Compound  Symmetry  Case  Method  Remark  DOS near EF (about ±0.4 eV) [states/eV per atom]
AlB2-type MoB2  -  neutral molybdenum vacancy, 24-atom cell  r2SCAN  doubtful: the average over energy may be far from the value at the Fermi level itself, and can even change the other way  0.437
CaAu6Si2  P4/mmm  Cu substituting for Au (14-fold site), 1 in 24  r2SCAN+SOC  -  0.288